First-principles data

| compound | system | functional | remark | mean effective coordination number (ECoN) of La | average bond length d_avg at the La site [Å] | average Bader charge on the lanthanum atoms [e] | minimum separation d_min between lanthanum and hydrogen atoms [Å] | mean change of the bond vectors well away from the dopants [Å] |
|---|---|---|---|---|---|---|---|---|
| unsupported 6-cation-layer (111) slab cleaved from ferroelectric o-Hf0.5Zr0.5O2 (Pca21) | polar axis c, Hf and Zr in alternate planes, with 1 × (OH⁻ added on the positive face and H⁺ added on the negative face), doped with 1 La for Hf and 1 interstitial H per 45 Å² cell, dopants in the outermost cation layer at the polarization's negative face | r²SCAN+rVV10 | not checked against measurements | 6.6 | 2.451 | 2.20 | 4.31 | 0.00 |